rock-salt chromium monocarbide, +0.8% biaxial strain in the (110) plane
functional: SOGGA
D(E) averaged from about 0.2 eV below to about 0.2 eV above E_F: 1.086 states/eV per atom
mean carrier speed at the Fermi energy: 2.765 10⁵ m/s
spin polarization ratio near the Fermi energy: 38.86 %
maximum local spin moment: 0.768 μB
ΔE vs. the undeformed cell: 1.008 meV/atom
half-trace of the in-plane stress tensor (compression negative): 3.322 GPa

La₂Ir₂Ag [Immm]
functional: HSE03
calculated VBM–CBM gap: 0.00 eV

TaW₃ [Immm], +2% biaxial strain in the (001) plane, other dimensions held
functional: HISS
D(E) averaged from about 0.2 eV below to about 0.2 eV above E_F: 0.294 states/eV per atom
mean carrier speed at the Fermi energy: 7.741 10⁵ m/s
ΔE vs. the undeformed cell: 27.59 meV/atom
half-trace of the in-plane stress tensor (compression negative): 12.98 GPa

Nb₃W₂Mo [P2/m]
functional: r2SCAN+SOC
calculated VBM–CBM gap: 0.00 eV

Cs₂PbCl₂At₂ [I4/mmm], at 3 GPa
functional: r²SCAN
lattice parameter along the a axis: 5.504 Å
unit-cell parameter c: 18.32 Å
calculated density: 5.767 g/cc
nearest-neighbor distance averaged over all atoms: 3.119 Å
minimum first-shell distance around Cs: 3.570 Å
d_max from Cs to its first coordination shell: 4.005 Å

BaSr₂ZnSi₂O₈ [P3̄m1], -1.5% biaxial strain in the (11-20) plane
functional: r²SCAN
ε_⊥ (normal to the (112̄0) plane): 1.187 %

MgBe3O4 [Cm]
functional: LDA
S-wave velocity of the polycrystalline material: 5.395 km/s
Debye temperature from elastic wave velocities: 900.6 K

In₂Au₃Sb₅ [R3m]
functional: GGA-PBEsol
average volume per atom: 30.7 A^3/atom

LaRu₂Si₂N [I4/mmm], +3% uniaxial strain along [110]
functional: optB88-vdW
average volume per atom: 16.5 A^3/atom

magnesium orthovanadate [Cmce]
functional: r²SCAN
remark: without LO-TO splitting
maximum zone-center phonon frequency (no LO-TO splitting): 925 cm^-1

Zr₂TiS₂Se₄ [P3m1]
functional: rVV10
remark: without LO-TO splitting
maximum zone-center phonon frequency (no LO-TO splitting): 311 cm^-1

Sr₂LaNbO₆ [R3̄]
functional: MACE-MPA-0+D3(BJ) (machine-learned potential)
elastic constant C44: 35.47 GPa
Hill-averaged Poisson ratio: 0.328
isotropic aggregate V_P: 5.797 km/s
S-wave velocity of the polycrystalline material: 2.930 km/s
Debye temperature from elastic wave velocities: 393.5 K